Relaxed structures from a DFT study of Mn substituting for Si at the coincidence interface of tetragonal MoSi2(110) with O-terminated α-quartz SiO2(0001)

They can include metastable forms and reference structures, such as a clean host or a free molecule. Learned potentials proposed many of the starting structures, and made any amorphous part.

A periodic cell (MnMo47O84Si128, net moment 3.9 μB), relaxed in r2SCAN with the first 48 atoms held:
260
Lattice="13.5521 0 0 6.7438 11.755 0 -0.2335 0.089 22.9267" pbc="T T T"
Si 16.516 5.208 0.252
Si 14.206 8.975 0.281
Si 16.353 10.419 0.336
Si 7.395 2.476 0.444
Si 11.933 5.32 0.374
Si 7.378 5.059 0.493
Si 9.69 6.48 0.521
Si 7.354 10.395 0.459
Si 11.919 10.469 0.474
Mo 9.691 11.632 0.635
Si 2.939 2.711 0.666
Mo 9.672 3.852 0.741
Mo 14.16 3.919 0.703
Mo 7.372 7.801 0.739
Mo 16.52 7.82 0.676
Mo 18.681 11.581 0.721
Si 5.207 1.284 0.845
Mo 5.17 3.839 0.82
Si 14.221 6.475 0.783
Mo 11.906 7.844 0.814
Mo 14.148 11.671 0.774
Si 9.551 1.259 0.918
Si 5.196 6.381 0.853
Si 9.777 9.135 0.862
Si 18.684 9.075 0.961
Si 13.561 1.619 1.105
Si 11.735 5.017 20.385
Si 16.52 6.663 20.63
Si 7.005 3.799 20.745
Si 12.997 10.16 20.708
Si 10.858 0.272 20.845
Si 2.146 1.629 20.866
O 11.549 3.495 20.899
Si 7.978 8.313 20.953
O 2.802 5.294 21.49
O 13.618 8.91 21.526
O 2.365 0.235 21.636
O 16.378 7.924 21.607
O 7.434 2.557 21.688
O 6.739 5.064 21.739
O 11.591 6.006 21.662
O 17.234 10.795 21.851
O 12.468 11.173 21.883
O 11.331 1.356 22
O 8.478 7.139 22.009
O 7.2 9.367 21.969
O 1.94 2.75 22.056
Si 11.523 3.014 22.494
Si 4.034 0.556 2.944
Mo 1.803 1.879 2.881
Si 8.579 3.198 2.912
Si 13.05 3.301 2.927
Si 6.309 4.475 2.927
Si 10.809 4.496 2.856
Si 15.313 4.522 2.895
Mo 8.56 5.821 2.935
Si 10.823 7.125 2.941
Si 15.357 7.141 2.917
Si 8.52 8.406 2.936
Si 13.063 8.448 2.916
Si 8.555 11.03 2.892
Si 13.074 11.014 2.905
Si 17.553 11.028 2.891
Si 8.539 0.546 3.008
Mo 6.295 1.884 3.009
Mo 10.839 1.865 2.985
Si 4.052 3.222 2.963
Mo 4.038 5.826 3.006
Mo 13.076 5.835 2.957
Si 6.316 7.111 2.975
Si 17.541 8.416 3.017
Mo 6.301 9.723 3.013
Mo 10.792 9.739 3.019
Mo 15.332 9.721 3.006
Si 13.077 0.467 3.067
Si 0.675 1.244 5.216
Si 5.194 1.233 5.19
Si 9.722 1.245 5.211
Si 2.899 2.533 5.189
Si 7.443 2.539 5.226
Si 11.947 2.545 5.219
Mo 5.175 3.844 5.215
Mo 9.7 3.845 5.206
Mo 14.207 3.833 5.185
Si 2.905 5.154 5.217
Si 7.451 5.153 5.192
Si 11.948 5.156 5.21
Si 9.672 6.44 5.18
Si 5.159 6.451 5.205
Si 14.185 6.456 5.179
Mo 7.43 7.754 5.226
Mo 11.941 7.756 5.215
Mo 16.456 7.762 5.24
Si 5.172 9.072 5.234
Si 9.686 9.072 5.206
Si 14.206 9.082 5.195
Si 11.936 10.371 5.231
Si 16.441 10.367 5.215
Mo 9.656 11.699 5.203
Mo 14.188 11.683 5.233
Mo 18.706 11.682 5.238
Si 7.417 10.353 5.251
Si 4.043 0.556 7.424
Mo 4.045 5.784 7.436
Si 15.34 7.122 7.439
Si 8.577 0.589 7.477
Si 13.063 0.575 7.483
Mo 1.779 1.885 7.454
Mo 6.314 1.879 7.464
Mo 10.823 1.907 7.47
Si 4.058 3.195 7.456
Si 8.59 3.193 7.508
Si 13.072 3.181 7.531
Si 6.305 4.486 7.476
Si 10.827 4.469 7.535
Si 15.329 4.48 7.505
Mo 8.567 5.775 7.476
Mo 13.091 5.787 7.471
Si 6.304 7.106 7.492
Si 10.82 7.097 7.45
Si 8.552 8.392 7.492
Si 13.073 8.417 7.483
Si 17.621 8.431 7.526
Mo 6.294 9.698 7.462
Mo 10.805 9.711 7.457
Mo 15.315 9.745 7.479
Si 8.522 11.003 7.485
Si 13.065 11.031 7.519
Si 17.598 11.024 7.515
Si 5.128 1.232 9.647
Si 2.938 2.431 9.65
Mo 5.155 3.835 9.605
Mo 16.501 7.79 9.593
Mo 9.591 11.645 9.636
Si 0.594 1.24 9.679
Si 9.8 1.241 9.737
Si 7.386 2.544 9.737
Si 7.468 5.084 9.726
Si 2.962 5.229 9.71
Si 5.146 6.448 9.716
Si 9.729 6.421 9.692
Si 14.226 6.466 9.701
Mo 7.458 7.694 9.724
Mo 11.973 7.738 9.661
Si 9.736 9.027 9.733
Si 16.451 10.402 9.749
Mo 14.135 11.73 9.723
Mo 18.717 11.662 9.672
Mo 9.743 3.833 9.791
Mo 14.317 3.804 9.787
Si 12.059 5.068 9.755
Si 14.247 9.101 9.799
Si 7.35 10.284 9.769
Si 11.864 10.353 9.764
Mo 5.128 9.057 10.415
Mo 11.953 2.474 10.793
O 10.039 3.665 11.942
Si 15.579 3.941 11.88
Si 7.641 6.723 11.93
Si 8.952 11.394 11.91
Si 6.734 0.577 11.963
Si 12.317 7.634 11.996
Mn 16.478 9.059 12.016
O 3.499 3.276 12.317
O 5.331 1.326 12.422
O 18.44 8.873 12.455
O 12.498 2 12.597
O 0.878 0.091 12.735
O 8.773 5.861 12.721
O 13.585 6.953 12.749
O 9.683 10.318 12.864
O 6.37 6.684 12.978
O 15.287 4.927 13.139
Si 9.434 4.439 13.225
O 11.398 8.237 13.187
O 15.161 9.663 13.165
Si 4.488 2.411 13.3
O 7.532 0.418 13.362
Si 13.404 1.061 13.557
Si 5.603 7.972 13.615
Si 14.343 6.043 13.849
Si 10.538 9.419 13.878
O 5.572 3.364 14.021
O 8.245 3.625 14.037
Si 15.088 10.942 14.089
O 3.505 1.63 14.32
O 10.617 4.835 14.273
O 6.754 8.879 14.319
O 12.426 0.159 14.48
O 14.4 1.94 14.509
O 16.544 11.507 14.508
O 4.439 7.444 14.606
O 11.603 10.415 14.576
O 13.225 5.296 14.723
O 15.338 6.983 14.706
O 9.454 8.704 14.829
Si 6.905 3.487 14.958
Si 2.244 1.822 15.335
Si 11.757 5.115 15.38
Si 7.943 8.685 15.411
O 14.224 10.539 15.396
Si 17.852 11.767 15.409
Si 16.715 7.105 15.554
Si 12.674 10.377 15.797
O 6.947 2.177 15.927
O 6.698 4.809 15.869
O 2.448 3.201 16.13
O 7.717 7.247 16.065
O 10.875 1.375 16.246
O 11.413 6.477 16.196
O 2.249 0.533 16.309
O 3.407 5.687 16.295
O 11.877 3.846 16.371
O 18.074 10.507 16.409
O 12.459 8.953 16.498
O 7.838 9.882 16.471
O 16.552 8.322 16.604
O 12.387 11.664 16.724
Si 7.271 5.938 16.871
Si 2.698 4.468 17.097
Si 6.48 1.227 17.164
Si 11.301 2.594 17.208
Si 11.929 7.616 17.223
Si 8.468 11.112 17.291
Si 17.325 9.49 17.428
O 8.616 5.362 17.552
O 14.812 4.959 17.651
O 7.849 0.777 17.927
O 6.112 6.371 17.916
O 9.984 3.106 18
O 13.203 7.066 18.04
O 5.405 1.998 18.084
O 10.677 8.08 18.15
O 12.455 2.066 18.216
O 9.695 10.575 18.209
O 7.247 11.676 18.166
O 3.68 4.008 18.289
O 4.904 8.765 18.349
O 16.228 10.356 18.26
Si 9.345 4.443 18.651
Si 14.155 5.969 18.738
Si 5.554 7.426 19.022
Si 15.32 11.513 18.955
Si 13.237 0.951 19.084
Si 4.499 2.871 19.093
Si 10.338 9.363 19.083
O 10.547 5.308 19.316
O 15.366 6.71 19.489
O 8.201 4.033 19.705
O 13.203 5.123 19.729
O 11.72 9.81 19.78
O 14.143 10.835 19.813
O 9.575 0.614 19.929
O 3.421 1.977 19.917
O 4.426 6.696 19.901
O 6.86 7.822 19.912
O 18.9 11.811 19.913
O 0.755 1.681 20.041
O 5.558 3.567 20.077
O 9.247 8.926 20.2

A slab (MnMo47O84Si128, net moment 5.7 μB), relaxed in r2SCAN with the first 48 atoms held:
260
Lattice="13.5521 0 0 6.7438 11.755 0 0 0 35.76" pbc="T T F"
Si 11.735 5.017 15.068
Si 16.52 6.663 15.313
Si 7.005 3.799 15.428
Si 12.997 10.16 15.391
Si 10.858 0.272 15.528
Si 2.146 1.629 15.549
O 11.549 3.495 15.582
Si 7.978 8.313 15.636
O 16.354 5.294 16.173
O 13.618 8.91 16.209
O 2.365 0.235 16.319
O 11.591 6.006 16.345
O 16.378 7.924 16.29
O 7.434 2.557 16.372
O 6.739 5.064 16.422
O 17.234 10.795 16.534
O 12.468 11.173 16.567
O 11.331 1.356 16.683
O 1.94 2.75 16.739
O 8.478 7.139 16.692
O 7.2 9.367 16.652
Si 11.523 3.014 17.177
Si 16.282 5.297 17.862
Si 13.972 9.064 17.891
Si 16.12 10.508 17.946
Si 11.7 5.409 17.984
Si 7.162 2.565 18.054
Si 7.144 5.148 18.103
Si 9.457 6.569 18.131
Si 7.121 10.484 18.069
Si 11.685 10.558 18.084
Mo 9.457 11.721 18.245
Si 2.705 2.8 18.276
Mo 13.926 4.008 18.313
Mo 7.139 7.89 18.349
Mo 16.287 7.909 18.286
Mo 18.447 11.67 18.331
Mo 7.171 0.005 18.384
Mo 4.936 3.928 18.43
Mo 9.439 3.941 18.351
Si 13.987 6.564 18.393
Mo 11.673 7.933 18.424
Si 9.317 1.348 18.528
Si 4.974 1.372 18.454
Si 4.962 6.47 18.463
Si 9.544 9.224 18.472
Si 18.451 9.164 18.571
Si 13.327 1.708 18.715
O 4.018 2.937 6.502
O 4.985 1.681 6.689
O 5.434 7.738 6.85
O 13.778 0.62 6.863
O 8.919 5.311 6.884
O 11.008 8.508 6.964
O 15.116 11.377 7.109
O 15.075 5.346 7.189
O 7.626 11.166 7.713
Si 4.434 2.476 7.995
O 8.365 6.205 8.11
O 17.595 9.544 8.065
O 11.449 7.615 8.234
O 15.636 4.366 8.338
Si 5.094 8.264 8.331
Si 9.086 4.778 8.402
O 16.235 9.176 8.426
Si 13.545 0.546 8.461
Si 10.578 8.976 8.452
Si 15.376 10.636 8.483
Si 14.602 5.571 8.723
O 5.468 3.34 8.868
O 3.418 1.7 8.966
O 8.162 3.587 8.966
O 9.075 8.892 8.962
O 12.119 0.214 9.079
O 10.517 4.706 9.108
O 6.396 8.836 9.108
O 13.123 5.205 9.181
O 11.345 10.196 9.184
O 4.346 7.209 9.31
O 14.041 10.127 9.264
O 14.308 1.579 9.434
O 16.226 11.61 9.482
O 15.196 6.77 9.615
Si 6.768 3.546 9.796
Si 7.782 8.752 9.908
Si 11.769 5.091 10.046
Si 2.24 1.77 10.059
Si 12.687 10.221 10.106
Si 10.923 0.048 10.151
Si 16.657 7.014 10.309
O 6.628 4.956 10.572
O 7.83 7.359 10.73
O 6.851 2.324 10.843
O 2.301 3.206 10.78
O 11.478 6.483 10.824
O 10.851 1.418 10.999
O 7.866 9.995 10.951
O 12.666 11.581 10.989
O 2.45 0.574 11.137
O 11.968 3.878 11.105
O 3.408 5.647 11.135
O 12.581 8.937 11.087
O 17.998 10.539 11.128
O 16.55 8.273 11.331
Si 7.287 6.071 11.529
Si 6.498 1.088 11.807
Si 2.721 4.363 11.816
Si 12.041 7.62 11.83
Si 11.323 2.638 11.919
Si 8.499 11.103 11.93
Si 17.297 9.47 12.122
O 8.596 5.427 12.243
O 14.879 4.822 12.5
O 7.881 0.681 12.563
O 6.135 6.498 12.577
O 13.294 7.011 12.641
O 10.003 3.183 12.692
O 3.8 3.758 12.846
O 10.806 8.069 12.796
O 7.253 11.659 12.806
O 5.362 1.562 12.872
O 12.454 2.072 12.94
O 9.652 10.467 12.881
O 16.197 10.279 13.005
O 18.444 8.817 13.077
Si 9.337 4.506 13.334
Si 14.187 5.937 13.437
Si 15.329 11.479 13.646
Si 13.249 0.925 13.745
Si 4.568 2.67 13.742
Si 5.539 7.471 13.714
Si 10.366 9.304 13.742
O 10.548 5.351 14.018
O 15.357 6.734 14.196
O 8.229 4.089 14.43
O 13.205 5.15 14.446
O 11.713 9.811 14.478
O 14.146 10.862 14.54
O 12.171 0.049 14.614
O 9.581 0.607 14.608
O 4.424 6.691 14.581
O 6.829 7.839 14.638
O 14.324 1.654 14.711
O 3.456 1.942 14.669
O 5.636 3.467 14.655
O 9.279 8.839 14.868
Mo 1.565 1.973 20.508
Si 8.34 3.292 20.516
Si 12.812 3.394 20.532
Si 6.068 4.567 20.541
Si 10.571 4.591 20.459
Si 15.076 4.618 20.502
Si 10.584 7.222 20.543
Si 15.12 7.237 20.524
Si 8.28 8.502 20.543
Si 12.829 8.549 20.522
Si 8.316 11.129 20.5
Si 12.837 11.112 20.515
Si 17.316 11.126 20.5
Si 8.298 0.642 20.62
Si 3.797 0.655 20.556
Mo 6.056 1.975 20.63
Mo 10.598 1.961 20.604
Si 3.816 3.317 20.575
Mo 3.801 5.922 20.619
Mo 8.319 5.916 20.555
Mo 12.838 5.934 20.572
Si 6.078 7.206 20.581
Si 17.302 8.513 20.628
Mo 6.064 9.821 20.625
Mo 10.554 9.839 20.636
Mo 15.093 9.822 20.628
Si 12.834 0.569 20.683
Mo 2.671 0.047 22.836
Si 4.952 1.337 22.813
Si 9.48 1.342 22.804
Si 13.989 1.351 22.829
Si 2.666 2.641 22.802
Si 7.193 2.632 22.843
Si 11.705 2.643 22.849
Mo 4.935 3.94 22.842
Mo 9.458 3.937 22.822
Mo 13.966 3.936 22.801
Si 7.205 5.254 22.803
Si 11.704 5.261 22.799
Si 16.223 5.254 22.827
Si 4.921 6.548 22.804
Si 9.429 6.545 22.781
Si 13.946 6.564 22.785
Mo 7.179 7.864 22.845
Mo 11.696 7.872 22.823
Si 9.44 9.175 22.806
Si 13.968 9.184 22.807
Si 18.488 9.175 22.835
Si 7.177 10.464 22.846
Si 11.701 10.483 22.842
Si 16.201 10.47 22.824
Mo 7.209 0.03 22.875
Mo 11.723 0.028 22.865
Mo 16.22 7.867 22.858
Mo 12.843 5.915 25.042
Si 3.785 0.66 25.071
Si 12.835 0.684 25.108
Mo 1.558 1.998 25.077
Mo 6.052 1.981 25.119
Mo 10.606 1.993 25.137
Si 3.818 3.29 25.131
Si 8.342 3.309 25.069
Si 6.051 4.573 25.095
Si 10.581 4.615 25.096
Si 15.074 4.601 25.075
Mo 3.802 5.886 25.057
Mo 8.321 5.896 25.066
Si 6.059 7.193 25.112
Si 10.58 7.22 25.059
Si 15.086 7.234 25.062
Si 8.313 8.484 25.084
Si 12.814 8.527 25.07
Si 17.376 8.524 25.082
Mo 6.035 9.817 25.112
Mo 10.553 9.831 25.064
Mo 15.084 9.834 25.121
Si 8.296 11.121 25.097
Si 17.346 11.122 25.14
Si 8.326 0.684 25.15
Si 12.837 3.318 25.161
Si 12.831 11.146 25.15
Si 13.943 1.524 27.25
Si 16.278 5.377 27.216
Mo 11.697 7.887 27.201
Mo 16.269 7.918 27.23
Si 4.862 1.192 27.329
Si 7.249 2.682 27.295
Mo 9.484 3.973 27.259
Mo 14.012 4.03 27.309
Si 7.159 5.192 27.314
Si 9.521 6.591 27.345
Si 13.856 6.62 27.301
Mo 7.163 7.765 27.266
Si 9.478 9.13 27.333
Si 7.215 10.221 27.349
Mo 9.319 11.731 27.284
Mo 11.772 0.041 27.359
Mo 7.2 0.094 27.358
Si 2.677 2.483 27.374
Mo 4.93 3.87 27.382
Si 11.747 5.296 27.41
Si 4.948 6.506 27.418
Si 13.892 9.254 27.369
Si 11.585 10.436 27.367
Si 16.189 10.578 27.445
Si 9.498 1.369 27.513
Mo 11.669 2.684 27.577
Mo 18.423 9.157 27.582
Si 0.385 0.06 29.061
Si 2.701 4.022 29.106
Si 6.024 2.024 29.167
Si 8.327 5.885 29.208
Mn 15.342 6.365 29.311
Si 15.374 9.116 29.315

A slab (MnMo47O84Si128, net moment 4.8 μB), relaxed in r2SCAN with the first 48 atoms held:
260
Lattice="13.5521 0 0 6.7438 11.755 0 0 0 35.76" pbc="T T F"
Si 11.735 5.017 15.068
Si 16.52 6.663 15.313
Si 7.005 3.799 15.428
Si 12.997 10.16 15.391
Si 10.858 0.272 15.528
Si 2.146 1.629 15.549
O 11.549 3.495 15.582
Si 7.978 8.313 15.636
O 16.354 5.294 16.173
O 13.618 8.91 16.209
O 2.365 0.235 16.319
O 11.591 6.006 16.345
O 16.378 7.924 16.29
O 7.434 2.557 16.372
O 6.739 5.064 16.422
O 17.234 10.795 16.534
O 12.468 11.173 16.567
O 11.331 1.356 16.683
O 1.94 2.75 16.739
O 8.478 7.139 16.692
O 7.2 9.367 16.652
Si 11.523 3.014 17.177
Si 16.282 5.297 17.862
Si 13.972 9.064 17.891
Si 16.12 10.508 17.946
Si 11.7 5.409 17.984
Si 7.162 2.565 18.054
Si 7.144 5.148 18.103
Si 9.457 6.569 18.131
Si 7.121 10.484 18.069
Si 11.685 10.558 18.084
Mo 9.457 11.721 18.245
Si 2.705 2.8 18.276
Mo 13.926 4.008 18.313
Mo 7.139 7.89 18.349
Mo 16.287 7.909 18.286
Mo 18.447 11.67 18.331
Mo 7.171 0.005 18.384
Mo 4.936 3.928 18.43
Mo 9.439 3.941 18.351
Si 13.987 6.564 18.393
Mo 11.673 7.933 18.424
Si 9.317 1.348 18.528
Si 4.974 1.372 18.454
Si 4.962 6.47 18.463
Si 9.544 9.224 18.472
Si 18.451 9.164 18.571
Si 13.327 1.708 18.715
O 4.02 2.941 6.503
O 4.986 1.685 6.69
O 5.431 7.741 6.848
O 13.774 0.626 6.862
O 8.923 5.311 6.886
O 11.01 8.503 6.966
O 15.113 11.38 7.113
O 15.073 5.352 7.188
O 7.622 11.17 7.708
Si 4.433 2.478 7.996
O 8.368 6.204 8.111
O 17.595 9.546 8.066
O 11.449 7.613 8.238
O 15.633 4.369 8.335
Si 5.093 8.265 8.331
Si 9.087 4.777 8.403
O 16.235 9.177 8.427
Si 13.543 0.548 8.46
Si 10.578 8.975 8.452
Si 15.376 10.637 8.486
Si 14.601 5.573 8.723
O 5.466 3.341 8.872
O 3.415 1.702 8.964
O 8.161 3.586 8.965
O 9.075 8.892 8.961
O 12.118 0.213 9.08
O 10.516 4.703 9.113
O 6.395 8.838 9.108
O 13.121 5.209 9.181
O 11.345 10.196 9.182
O 4.346 7.209 9.309
O 14.042 10.124 9.266
O 14.307 1.577 9.435
O 16.225 11.609 9.485
O 15.197 6.77 9.617
Si 6.767 3.547 9.797
Si 7.782 8.754 9.907
Si 11.769 5.091 10.047
Si 2.239 1.771 10.059
Si 12.686 10.22 10.106
Si 10.923 0.047 10.153
Si 16.658 7.014 10.31
O 6.63 4.958 10.571
O 7.829 7.362 10.731
O 6.85 2.326 10.846
O 2.297 3.208 10.778
O 11.477 6.481 10.828
O 7.867 9.998 10.948
O 10.851 1.418 11
O 12.665 11.582 10.987
O 2.451 0.577 11.138
O 11.972 3.877 11.105
O 3.409 5.646 11.135
O 12.577 8.937 11.087
O 18 10.539 11.13
O 16.552 8.273 11.331
Si 7.287 6.074 11.529
Si 6.498 1.088 11.807
Si 2.72 4.363 11.815
Si 12.039 7.62 11.831
Si 11.323 2.639 11.919
Si 8.5 11.105 11.929
Si 17.297 9.471 12.123
O 8.594 5.431 12.246
O 14.88 4.824 12.5
O 7.881 0.681 12.562
O 6.132 6.5 12.575
O 13.292 7.013 12.643
O 10.002 3.187 12.688
O 3.799 3.755 12.844
O 10.804 8.069 12.797
O 7.252 11.661 12.804
O 5.362 1.56 12.874
O 12.451 2.073 12.943
O 9.651 10.469 12.882
O 16.196 10.278 13.005
O 18.443 8.819 13.08
Si 9.336 4.508 13.334
Si 14.187 5.938 13.437
Si 15.329 11.479 13.645
Si 13.248 0.925 13.745
Si 4.568 2.669 13.742
Si 5.538 7.472 13.715
Si 10.365 9.305 13.743
O 10.548 5.352 14.018
O 15.357 6.735 14.197
O 8.23 4.088 14.431
O 13.205 5.15 14.446
O 11.714 9.812 14.478
O 14.146 10.862 14.54
O 12.172 0.048 14.615
O 9.581 0.607 14.607
O 4.424 6.691 14.581
O 6.829 7.837 14.638
O 14.325 1.654 14.71
O 3.458 1.943 14.67
O 5.636 3.469 14.653
O 9.278 8.841 14.869
Mo 1.565 1.971 20.504
Si 8.338 3.292 20.513
Si 12.81 3.397 20.526
Si 6.067 4.568 20.54
Si 10.57 4.593 20.462
Si 15.076 4.618 20.499
Si 10.586 7.221 20.544
Si 15.121 7.238 20.528
Si 8.28 8.503 20.544
Si 12.829 8.548 20.524
Si 8.317 11.127 20.503
Si 12.836 11.11 20.516
Si 17.313 11.126 20.498
Si 8.297 0.642 20.621
Si 3.797 0.654 20.557
Mo 6.056 1.973 20.629
Mo 10.596 1.963 20.605
Si 3.816 3.317 20.572
Mo 3.802 5.925 20.614
Mo 8.319 5.917 20.553
Mo 12.838 5.935 20.575
Si 6.077 7.207 20.582
Si 17.301 8.512 20.632
Mo 6.062 9.82 20.629
Mo 10.554 9.835 20.64
Mo 15.093 9.82 20.629
Si 12.834 0.566 20.677
Mo 2.671 0.043 22.838
Si 4.95 1.334 22.817
Si 9.474 1.345 22.816
Si 13.989 1.351 22.814
Si 2.667 2.639 22.794
Si 7.189 2.633 22.843
Si 11.704 2.646 22.834
Mo 4.931 3.937 22.832
Mo 9.455 3.944 22.817
Mo 13.97 3.942 22.796
Si 7.201 5.256 22.796
Si 11.717 5.263 22.812
Si 16.226 5.258 22.815
Si 9.426 6.547 22.777
Si 4.92 6.554 22.806
Si 13.956 6.565 22.787
Mo 7.181 7.867 22.847
Mo 11.703 7.865 22.835
Si 9.44 9.175 22.814
Si 13.968 9.181 22.812
Si 18.485 9.176 22.846
Si 11.699 10.48 22.849
Si 16.198 10.468 22.82
Mo 7.207 0.028 22.877
Mo 11.722 0.031 22.856
Mo 16.214 7.868 22.87
Si 7.175 10.46 22.855
Si 15.106 4.591 25.029
Mo 3.828 5.91 25.008
Si 3.787 0.66 25.082
Si 8.32 0.702 25.143
Si 12.823 0.685 25.089
Mo 1.551 1.982 25.054
Mo 6.047 1.988 25.114
Mo 10.59 2.013 25.104
Si 3.807 3.303 25.135
Si 8.324 3.311 25.082
Si 12.81 3.289 25.149
Si 6.029 4.578 25.07
Si 10.561 4.59 25.066
Mo 8.316 5.892 25.068
Mo 12.858 5.898 25.084
Si 6.042 7.199 25.114
Si 10.587 7.221 25.054
Si 15.118 7.217 25.117
Si 8.302 8.483 25.101
Si 12.827 8.508 25.088
Si 17.368 8.541 25.129
Mo 6.03 9.819 25.125
Mo 10.552 9.824 25.075
Mo 15.084 9.838 25.118
Si 8.292 11.114 25.107
Si 17.356 11.15 25.102
Si 12.826 11.147 25.157
Si 13.905 1.501 27.201
Si 11.659 5.286 27.238
Mn 16.067 5.616 27.223
Mo 11.701 7.861 27.221
Mo 7.209 0.085 27.345
Mo 11.779 0.064 27.333
Si 4.869 1.196 27.349
Si 2.651 2.499 27.316
Si 7.226 2.674 27.307
Mo 9.446 4.016 27.294
Mo 13.988 3.976 27.281
Si 7.073 5.194 27.256
Si 9.471 6.617 27.283
Mo 7.135 7.737 27.287
Mo 16.219 8.141 27.327
Si 13.844 9.295 27.343
Si 16.229 10.715 27.306
Mo 9.32 11.728 27.291
Si 9.554 1.441 27.425
Mo 4.854 3.885 27.381
Si 4.838 6.55 27.394
Si 9.476 9.13 27.351
Si 7.198 10.204 27.354
Si 11.588 10.432 27.38
Si 13.815 6.525 27.59
Mo 18.379 9.191 27.7
Mo 11.726 2.776 27.931
Si 0.387 0.07 29.036
Si 2.675 4.081 28.967
Si 8.329 5.784 29.133
Si 5.958 2.131 29.186
Si 15.284 9.679 29.223
Si 12.707 4.653 29.375
